{"compound": "SiC(110) [F-43m]/Ba3W2O9(11-23) stack", "method": "r2SCAN+rVV10 with HSE06 band edges", "hole barrier from SiC into Ba3W2O9 [eV]": 2.68, "electron barrier from Ba3W2O9 into SiC [eV]": -0.0227}
{"compound": "WSe2(0001)/RbGeI3(110) stack", "method": "r2SCAN+rVV10 with HSE06 band edges", "hole barrier from WSe2 into RbGeI3 [eV]": -0.255, "electron barrier from RbGeI3 into WSe2 [eV]": 0.803}